Computed values

Compound & Space group & Case & Functional & Electron work function [eV] \\
\hline
ordered W$_{0.5}$Mo$_{1.5}$N$_3$ & P6$_3$/mcm, No. 193 & (11$\bar{2}$4) slab & r2SCAN & 4.56 \\
Mg$_2$Pd$_2$GeTe & P$\bar{4}$m2, No. 115 & (100) slab & r2SCAN+rVV10 & 4.91 \\